Formula & Symmetry & System & Theory & Remark & Result \\
\hline
HI on CH2CHCHCH2-precovered Mo(110) (1.8 CH2CHCHCH2/nm²) & - & surface cell area 1.12 nm² & rev-vdW-DF2 & the layer has a lower arrangement that the search missed & sum of net atomic Bader charges over the adsorbate -0.23 e; ΔWF on adsorption -0.11 eV; largest harmonic frequency of the adsorbed species 1246 cm⁻¹ \\
(0001) face of beta-Si3N4 carrying 6.0 NH2 sites and 6.0 NH sites per nm² & - & band of the wag of NH2 bonded to Hf and N (mixed with the N-N stretch of NH2 bonded to Hf and N; one mode per cell) at the reacting site after the step N-HfCl3* + N2H4 → N-HfCl2(NHNH2)* + HCl (earlier: HfCl4 binds at N-H and loses Cl as HCl), cell area 1.5 nm² & rev-vdW-DF2 & such values missed their lab check in r2SCAN+rVV10; the product may have lower forms & band position (harmonic approximation) 874 cm⁻¹ \\
Si_Zn-doped Zn2SnO4 (P4122) at 3.12% Zn-site occupancy, 7.7×10²⁰ cm⁻³ & - & r2SCAN cell dimensions of the dopant-free crystal, periodic neutral dopants on 4-coordinate sites with O ligands, local point group 2, spin-orbit effects excluded & TASK on r2SCAN geometries & not checked against measurements; another form is close in energy, and other methods may prefer it & εF − εc 1.279 eV \\
the reaction Ni(dmap)2* → Ni(CH3N(CH3)CH2C(CH3)O)(dmap)* + H* on Ni/Si-terminated NiSi(111) precovered with 7.8 Ni per nm² & - & 1.54 nm² cell, dmap: 1-dimethylamino-2-propoxide & harmonic transition-state theory on optB88-vdW//rev-vdW-DF2 & the same calculation in rev-vdW-DF2 missed its lab check on clean surfaces' barriers; the barrier may be too high, as the path starts above the reactants' lowest state; may be too fast, as any rise to the separated fragments isn't counted & log10(k1/s⁻¹), forward step, T = 200 °C 0.7; log10(k1/s⁻¹), forward step, T = 300 °C 2.8; log10(k1/s⁻¹), forward step, T = 400 °C 4.4; log10 γ at 300 °C, γ = reaction probability per gas-surface collision 0.0 \\
alpha-quartz SiO2 & - & O_i-Zr_Si associate, most stable configuration of each charge state & HSE06 & not checked against measurements & E(0/−) - E_VBM 3.67 eV; dε(0/-1)/dP, referenced to the VBM 16 meV/GPa; pressure coefficient of EC − ε(0/-1) 89 meV/GPa \\
SiMe3(NMe2) adsorbed on GaAs(100)-(2×2), ending in As-S pairs & - & molecular adsorption, coverage 0.78 nm⁻² & r2SCAN+rVV10 & - & distortion energy of the surface on adsorption 0.04 eV; deformation energy of the adsorbate 0.07 eV; E_int between the deformed adsorbate and surface -0.78 eV; E_ads,nl (nonlocal dispersion part of the adsorption energy) -0.46 eV \\
(100) face of bare copper & - & ordered monolayer of the thiol C6H5F9S (R-SH → RS* + ½ H2, R = 1H,1H,2H,2H-perfluorohexyl), Γ = 3.16 molecules nm⁻², 1/cell & rev-vdW-DF2 & not checked against measurements & work function Φ of the uncoated substrate 4.81 eV \\
Si4O5N2/Si(001) interface with a nearby oxygen vacancy & - & z = 4.8 Å into a-Si4O5N2 (z = 0 at interface 2), bonding neighbors: 2 Si & TASK & one site in one model; shallow levels aren't counted & single stable charge state over the full range of EF in the Si gap 0.00 e \\
reaction OH* → H* + O* on Al/Cu-terminated η2-CuAl(001) (axes b < c < a) & - & - & harmonic transition-state theory on RPBE//rev-vdW-DF2 & - & log10(k1/s⁻¹), forward step, T = 200 °C 3.6; log10(k1/s⁻¹), forward step, T = 300 °C 5.2; log10(k1/s⁻¹), forward step, T = 400 °C 6.4; lg(k_rev/s⁻¹) at 300 °C, site-normalised, unit coverages 4.5 \\
clean (0001) surface of cobalt & - & Ti atom (in C6H18N3Ti; bonded to 3 N, and to 2 Co of the surface) of the adsorbed product of the step Ti(NMe2)4 → Ti(NMe2)3* + NMe2*, coverage = 1.19/nm2 & r2SCAN+rVV10 & the product may have lower forms & shortest Ti–N bond length 1.91 Å; longest Ti–N bond 2.03 Å; shortest Ti–Co_surf bond distance 2.51 Å; d_max(Ti–Co) to the surface 3.10 Å; height above the topmost non-hydrogen atom of the adsorbate-free surface 2.4 Å \\
amorphous In-Ga-Zn-O (In:Ga:Zn = 1:1:2) & - & In atom (neighbours O at 2.02, 2.05, 2.12 and 2.15 Å; nearest metal Zn at 3.14 Å; 3.97 Å from the defect) at an O vacancy with one H 2.2 Å away (charge 0; as H on metal; the missing O was bonded to 2 Ga and 1 Zn; the metals nearest to the vacant site are Ga at 1.9 Å, Zn at 2.5 Å, Ga at 2.7 Å, Zn at 3.1 Å and Zn at 3.2 Å) & r²SCAN & a learned potential made the glass; this form is never the stable one in HSE06 & atomic s spin population ρs in the PAW sphere 0.002 electrons; atomic p spin population (PAW sphere) 0.001 electrons; d-orbital spin population in the atom's PAW sphere 0.000 electrons \\
the reaction HCOOH* → COOH* + H* on Ru(10-15) precovered with 8.9 CO per nm² & - & 1.35 nm² cell & harmonic transition-state theory on rev-vdW-DF2 & this method missed its lab check on clean surfaces' barriers; the barrier may be too high, as the path starts above the reactants' lowest state; the layer rearranges into a higher form than its reference, and a lower one may exist; the search may have missed a lower arrangement of the layer; any barrier to entering the layer is left out & log₁₀ of the reaction probability per gas-surface collision at 300 °C, without blocking by the layer -0.8 \\
zinc-blende ZnS(110), with one H2S for each top Zn, a third of them split into SH and H & - & band of the antisymmetric Hf-Cl stretch of Cl bonded to Hf (one mode per cell) at the reacting site after the step S-H* + HfCl4 → S-HfCl3* + HCl, 1.2 nm² cell & PBEsol & the product may have lower forms & band position (harmonic approximation) 341 cm⁻¹ \\
RhAl & Pm-3m & Re_Rh defect & r²SCAN & not checked against measurements & heat of solution of rhenium (references: bulk Re and bulk Rh) 1.75 eV \\
cuprite Cu2O & - & migration of the Ar interstitial, path: the lowest for long-range travel, charge 0 & r²SCAN & an unconfirmed saddle; depends on the cell's size; not checked against measurements & lowest principal value of the elastic dipole difference, saddle point minus orientation-averaged ground state (positive = expansive) -14.6 eV; ΔP2 (ΔP1 ≤ ΔP2 ≤ ΔP3), principal values of the saddle-point elastic dipole minus the orientation-averaged ground-state dipole, positive = expansive -13.8 eV; largest principal value of the saddle-point elastic dipole tensor relative to the orientationally averaged ground-state dipole tensor (positive for lattice expansion) -6.6 eV \\
H/Si0.5Ge0.5(100)-(2×1) at a coverage of one H on each dimer atom & - & etch step (*Ge)(*Si)(*SiH)GeF + HF(g) + H2O(g) → (*Ge)(*Si)GeF2 + *SiH2 + H2O(g) (HF breaking the Ge-Si dimer bond, with H2O as the proton's relay), Ge with F at 1.77 Å, Si at 2.40 and 2.46 Å and Ge at 2.44 Å in the initial state, 2.46 Å bond ruptured, 1.22 nm² per cell & HSE06-D3(BJ)//r2SCAN+rVV10 with a ωB97M-V cluster correction & r2SCAN+rVV10 missed its lab check on barriers; one random arrangement of the alloy & ΔE‡ relative to the adsorbed reactants 1.64 eV; energy of the transition state with respect to the infinitely separated reactants 0.75 eV; ΔE‡_rev (adsorbed products → TS) 1.80 eV \\
hydroxylated (0001) surface of α-Al2O3 with a bridging OH density of 15.3 nm⁻² & - & etch step *Al + *OH + HF(g) + H2O(g) → *Al-F + H2O(g) + H2O(g) (HF turning OH into H2O, with H2O as the proton's relay), 1.37 nm² surface cell & r2SCAN+rVV10 & a surface atom is also pulled from its site & zero-point vibrational energy correction to the overall reaction energy, separated reactants to separated products -0.02 eV \\
an N vacancy with added 2 H near the interface of Si3N4 on the polar faces of GaN & - & 6.0 Å into the GaN from interface 2, the N face, (000-1), of GaN against Si3N4 & TASK & one site in one model; a metastable level in HSE06; its depth differs with its charge; the same calculation in HSE06 missed its lab check & Fermi level position above the GaN VBM where the stable charge state changes between +3 and +2 1.93 eV; Fermi level position above the GaN VBM where the stable charge state changes between +2 and +1 0.68 eV \\
amorphous In-Ga-Zn-O (In:Ga:Zn = 2:3:1) & - & Ga atom (with a share of the trapped electrons; neighbours O at 1.83, 1.90 and 1.90 Å; nearest metal In at 2.59 Å; 2.18 Å from the defect) at an O vacancy (charge 0; the missing O was bonded to 2 In, 1 Ga and 1 Zn; nearest metals In at 1.9 Å, Ga at 2.2 Å, Zn at 2.4 Å, In at 2.8 Å and Ga at 3.5 Å) & r²SCAN & not checked against measurements; a learned potential made the glass; with the core hole its sign may differ & initial-state Ga 1s core-level binding energy shift relative to the Ga average in the defect-free film -0.42 eV; initial-state contribution to the Ga 1s binding energy shift, referenced to the same atom with no defect present 0.09 eV \\
O vacancy near the interface of SiO2 on both polar faces of 4H-SiC & - & 0.4 Å into the amorphous SiO2 from interface 2, the C face, (000-1), of 4H-SiC against SiO2, total charge 0, reaction: Si-C + H2O → Si-OH + H-C & RPBE & one path at one site in one model; the top is that of the reactants' approach, before the bond breaks; not checked against measurements & energy barrier from the initial state to the transition state 0.18 eV; backward barrier 3.12 eV \\
added hydrogen atom in amorphous Ru70Ta30 & - & in one cell, at the most stable site, with nearby atoms Ru 1.87, Ru 2.07, Ru 2.08, Ru 2.09, Ta 2.23, Ta 2.68 Å away, without zero-point energy & RPBE on rescaled r2SCAN geometries & the same calculation in r2SCAN missed its lab check on diffusion barriers; a learned potential made the glass & lowest site solution energy per atom referenced to gaseous H2 -0.12 eV \\
indium zinc oxide (amorphous, 1 In per 3 Zn) & - & Zn atom (bonded to 4 O; 2.95 Å from the defect) at an O vacancy with one H 3.7 Å away (charge -1; as H on metal; the missing O was bonded to 4 Zn; the metals nearest to the vacant site are Zn at 1.3 Å, Zn at 1.7 Å, Zn at 1.7 Å, Zn at 2.8 Å and In at 3.3 Å) & r²SCAN & such values missed their lab check; a learned potential made the glass; it may ionize in a larger cell; metals trap two of the electrons, and in HSE06 such forms are almost never as stable as charge +1; includes a lasting rearrangement of the glass; the sign means little, as η is near 1 & ⁶⁷Zn NMR quadrupolar coupling parameter C_Q -10.1 MHz; electric field gradient asymmetry parameter 0.90 \\
c-CeO2(100) (fluorite, Fm-3m, free-standing slab, 6 cation layers) & - & 1 added O (peroxo) per side per 29 Å² cell & r2SCAN+rVV10 & not checked against measurements & cation layer 1 effective coordination number (layers numbered from the surface, mean of top and bottom) 6.4; cation layer 2 effective coordination number (layers numbered from the surface, mean of top and bottom) 7.7; cation layer 3 effective coordination number (layers numbered from the surface, mean of top and bottom) 7.9 \\
NbSi2 & P6_222 & Ta_i defect & r²SCAN & not checked against measurements; it pushes an atom of Nb off its site & solution energy of Ta relative to bulk Ta 4.62 eV \\
VC & Fm-3m & F_i defect, energetically most favorable site, F dislodges C and takes its place, 6 V and 4 C around F, host C moved off regular sites, for HF decomposing to dissolved F and free H2 & RPBE on rescaled r2SCAN geometries & not checked against measurements; run without spin, though r2SCAN would give the crystal moments & E_sol (no ZPE) 2.94 eV; ZPE-corrected solution energy (ZPE from r2SCAN) 2.89 eV \\
gas-phase reaction PtH(CH3)(COD) + BH3 → PtH2(COD) + BH2CH3 & - & cod: 1,5-cyclooctadiene & transition-state theory with Eckart tunneling on PW6B95-D3(BJ)//ωB97X-D3(BJ) & not checked against measurements; overstated, as the saddle lies below the reactants & log10 rate constant (cm3 molecule-1 s-1, 100 °C, high-P limit) -11.4; log10 rate constant (cm3 molecule-1 s-1, 200 °C, high-P limit) -11.9; log10 rate constant (cm3 molecule-1 s-1, 300 °C, high-P limit) -12.2; log10 rate constant (cm3 molecule-1 s-1, 400 °C, high-P limit) -12.4 \\
otherwise H-covered 3C-SiC(001)-2×1 & - & reaction NH3(g) → NH2* + H* (dissociative adsorption) at the two atoms of one dimer (bare Si and bare Si), 1.52 nm² surface cell & HSE06-D3(BJ)//r2SCAN+rVV10 & not checked against measurements & precursor-state adsorption energy before reaction (negative = bound) -1.88 eV; reaction energy relative to the separated reactants -3.56 eV \\
initially bare Ag(100), after adsorbing 9.0 O per nm² & - & reaction 1/2 O2(g) → O(surface), 1.33 nm² cell & r2SCAN+rVV10 & this method missed its lab check; a rebuilt layer, which a real surface needn't reach & mean reaction energy between zero coverage and this coverage -0.71 eV; mean reaction energy between 6.0 nm⁻² and this coverage -0.43 eV \\
amorphous In-Ga-Zn-O (In:Ga:Zn = 1:1:4) & - & O atom (bonded to 2 In and 2 Zn; 2.54 Å from the defect) at an O vacancy (charge +2; the missing O was bonded to 2 In and 2 Zn; nearest metals Zn at 2.2 Å, Zn at 2.2 Å, Ga at 2.7 Å, In at 2.8 Å and In at 2.9 Å) & r²SCAN & such values missed their lab check; a learned potential made the glass & ¹⁷O NMR quadrupolar coupling parameter C_Q -3.31 MHz; electric field gradient asymmetry parameter 0.26 \\
hydroxylated monoclinic HfO2(-111), with 2.3 terminal OH and 2.3 bridging OH per nm² & - & band of the bend of OH bonded to two Hf (the highest in wavenumber of 4 such; one mode per cell) at the reacting site after the step O-H* + SiCl4 → O-SiCl3* + HCl, 1.3 nm² cell & r2SCAN+rVV10 & such values missed their lab check in r2SCAN+rVV10; the product may have lower forms & band position (harmonic approximation) 1041 cm⁻¹; harmonic wavenumber after deuteration (H → D) 760 cm⁻¹ \\
amorphous In-Ga oxide (In:Ga = 1:1) & - & In atom (neighbours O at 2.07, 2.15, 2.18, 2.20, 2.27 and 2.28 Å; nearest metal Ga at 3.20 Å; 6.24 Å from the defect) at an O vacancy holding one H (charge 0; as H on metal; the missing O was bonded to 3 In and 1 Ga; nearest metals Ga at 2.1 Å, In at 2.5 Å, In at 2.7 Å, In at 3.2 Å and In at 3.2 Å) & r²SCAN & not checked against measurements; a learned potential made the glass; this method's Ga and In couplings were 30 to 70% too small in two measured radicals; the isotropic part lacks core polarization; this form is never the stable one in HSE06 & A_iso(¹¹⁵In) 101 MHz; weakest principal hyperfine coupling to the indium-115 nucleus 100 MHz; middle eigenvalue of the In-115 hyperfine matrix (ordered by magnitude) 100 MHz; strongest principal hyperfine coupling to the indium-115 nucleus 104 MHz \\
the gas-phase protolysis Pt(MeCp)(CH3)F2 + HF → Pt(MeCp)F3 + CH4 & - & - & PW6B95-D3(BJ)//ωB97X-D3(BJ) & the same calculation in ωB97M-V missed its lab check on activation energies & enthalpy of activation at 298 K (singlet pathway, from separated reactants) 156.1 kJ/mol \\